Simulation summary

We ran r2SCAN meta-GGA on neutral antisite Zn on the C sublattice in AlZnNb4C2 in P-6m2, #187 (32-atom cell, from the pure elements) and found that its ΔEf is 5.5 eV.